Calculated properties

The (010) surface of C2H6CdO6 (P21/c) (ending in HO over O, from the bulk band edges) was studied in r2SCAN+rVV10, where its E_vac − E_CBM equals 2.05 eV.
Within r2SCAN, the Mg5SrP4(0001) surface (P-3m1) (terminated by half a layer of Mg over P, from the bulk band edges) is found to have an E_vac − E_CBM of 2.33 eV.